{"formula": "SrNi2S4", "sg": "P21/m", "xc": "r2SCAN", "mean Bader atomic volume of strontium [Å³]": 18.8, "mean Bader atomic volume of nickel [Å³]": 13.3, "mean Bader atomic volume of sulfur [Å³]": 22.2}